Computed values

r2SCAN predicts that Nb2InC MAX phase (space group P63/mmc) has an E_f of -0.53 eV/atom.
PBEsol gives Fe1 Sc6 Zr2 (space group I4/mmm) an E_f of -0.03 eV/atom.
LDA gives Be1 Ge1 Sc1 (space group I41md) (compare: elements) a DFT-LDA atomic volume of 14.79 Å3/atom and an E_form calculated within the LDA of -0.650 eV/atom.
r2SCAN+rVV10 predicts that Ge1 Mn2 Te3 (space group R-3m) has a volume per atom of 24.9 Å3/atom.
r2SCAN+rVV10 gives Au1 O5 Te1 Tl3 (space group P-1) a density ρ of 9.86 g/cm³.
PBE gives Ni2 Sn1 Zr1 (space group Fm-3m) an E_f of -0.50 eV/atom.
r2SCAN gives Li1 Lu2 Nb1 O6 (space group R3) a magnetic moment per atom of 0.00 μB/atom.
Slack's formula on r2SCAN+rVV10's elastic constants predicts that LiOH·2H2O (space group P1) has a κ_lat at 300 K from Slack's equation of 1.6 W/m·K.
r2SCAN+rVV10 gives F5 Rb1 Ti1 (space group I4/mmm) a magnetic moment per atom of 0.00 μB/atom.
r2SCAN+U gives Fe2AsO6 (space group Pmn21) a density ρ of 4.99 g/cm³ and a DOS at E_F of 0.117 per eV per atom.
r2SCAN gives B1 Ca1 N1 Pd1 (space group P4/nmm) a magnetic moment per atom of 0.00 μB/atom.
r2SCAN predicts that Cu3 Mn1 O5 (space group P2/m) has a volume per atom of 10.2 Å3/atom.
r2SCAN gives Cr1 Mn1 Rb1 Se2 (space group I-4m2) a density ρ of 4.66 g/cm³ and an atomisation energy per atom of 3.50 eV/atom.
r2SCAN+U gives Cl2 O1 V2 (space group Fddd) a maximum on-site magnetic moment of 2.11 Bohr magnetons, a spontaneous magnetization of 0.00 T and an energy gain of the FM state over the most stable alternative spin configuration of -139 meV per magnetic atom.
r2SCAN+rVV10 predicts that Mo1 O6 Te1 Zn1 (space group P21212) has a calculated min. direct gap of 3.32 eV.
PBEsol+DMFT at 600 K with a fixed double counting, paramagnetic predicts that Co8Ni3Cu3 (space group P4/mmm) has a paramagnetic DMFT band gap of 0.0 eV, a DMFT mass renormalization of 2.2, a γ per formula unit (DMFT) of 156.7 mJ/(mol K²), a largest instantaneous local magnetic moment along one axis from DMFT of 1.64 Bohr magnetons and a largest screened local moment along one axis from paramagnetic DMFT of 0.9 Bohr magnetons.
r2SCAN gives BaSrO2 (space group P4/nmm) a magnetic moment per atom of 0.00 μB/atom.
HSE06 predicts that As1 N1 O1 Th2 (space group I-4m2) has a volume per atom of 19.4 Å3/atom.
HSE06 predicts that Cd1 Li2 Lu2 Te5 (space group P3m1) has a magnetic moment per atom of 0.00 μB/atom.
PBE gives B2 Be1 Ni3 (space group C2/m) a magnetic moment per atom of 0.00 μB/atom.
PBE gives Cr1 Li1 S2 (space group R-3m) a maximum on-site magnetic moment of 2.63 Bohr magnetons, a spontaneous magnetization of 0.00 T and an energy gain of the FM state over the most stable alternative spin configuration of -24.1 meV per magnetic atom. As measured, Cr1 Li1 S2 (P-3m1) has an ordered moment of 2.26 μB (for Cr, powder neutron diffraction).
DD-RSH-CAM with spin-orbit coupling predicts that Cd1 Na1 Rb1 Te2 (space group I-4m2) has a calculated minimum direct energy gap less the fundamental gap with the dielectric-dependent range-separated hybrid DD-RSH-CAM of 0.00 eV.
r2SCAN linear response predicts that As3 Mn4 Rb1 (space group P4/mmm) (transition: Néel) has a Curie-Weiss temperature from linear response of -2509 K.
HSE06+D3 predicts that tetragonal bismuth oxyiodide has a calculated min. direct gap of 2.60 eV, a calculated electronic band gap E_g with SOC included of 1.96 eV, a density ρ of 8.40 g/cm³ and an energy above the lowest-energy combination of other phases of -55 meV atom⁻¹. As measured, it has a smallest direct gap of 1.94 eV (298 K, optical absorption), a band gap of 1.8 eV and a density of 7.922 g/cm³.